Calculated properties

Within HSE, a (110)-oriented surface of periclase (MgO) (thickness t = 6.0 Å) is found to have a VBM depth below vacuum of 5.6 eV. Experimentally, MgO (Fm-3m) has an ionisation energy of 6.7 eV (MIES). Cd at the Ga position (site 1 of 2) in 2H ε-GaSe (1 of 16 replaced) was studied in PBE+D3(BJ), where its lattice parameter along the a axis equals 3.814 Å, its lattice constant c equals 15.65 Å, its average bond length at the dopant site (4 nearest neighbors) equals 2.588 Å and its relative change in volume per atom equals 0.148 %. A neutral Li interstitial defect in cubic perovskite BaSnO$_3$ (35-atom supercell, referenced to the pure elements) was studied in GGA-PBEsol, where its ΔE$_f$ equals 0.3 eV. Within PET-OMAD-S (machine-learned potential), Cd at the Sb position (site 2 of 2) in β-Sb$_2$Te$_3$ (1 of 12 replaced) (remark: doubtful) is found to have an energy of substitution of -0.3 eV. Neutral La on the Al site in cubic MgLaAuAl (F-43m) (32-atom host supercell) was studied in GGA-PBE, where its mean outward displacement of first-shell atoms from the defect site equals 0.148 Å and its max. displacement of host atoms equals 0.184 Å. An isolated sheet of rhombohedral Al$_2$SeS (R3m) (thickness of 3 layers) was studied in PBE0@PBE, where its calculated E$_g$ equals 2.9 eV. A (110)-oriented surface of gamma-CuBr (F-43m) (thickness t = 7.9 Å) was studied in revPBE+U (remark: doubtful: it includes the strain energy of another functional's geometry), where its E$_{surf}$ equals 0.1 J m-2. A (100)-oriented surface of monoclinic Pd$_5$Cu$_2$ (C2/m) (thickness t = 10.9 Å) was studied in GGA-PBEsol, where its DOS within ~0.2 eV of E$_F$ equals 1.348 states/eV per atom. F at the O position in a sheet of Tl$_2$O (1 of 12 replaced) was studied in r²SCAN+D3(BJ) (remark: doubtful), where its total magnetic moment per cell equals 0.000 Bohr magnetons and its maximum atom-resolved spin moment equals 0.000 Bohr magnetons. Within PET-OMAD-S (machine-learned potential), a (100)-oriented surface of orthorhombic InGa$_4$P$_5$ (Imm2) (thickness t = 4.0 Å) is found to have an E$_{surf}$ of 0.7 J m-2. Within HSE06@PBE, the (110) surface of fergusonite YNbO4 (C2/c) (9.5 Å film) is found to have a VBM depth below vacuum of 6.5 eV. Within PET-MAD-S 1.6 (machine-learned potential), a (110)-oriented surface of chalcopyrite AgInSe$_2$ (I-42d) (thickness t = 10.7 Å) is found to have an E$_{surf}$ of 0.3 J m-2.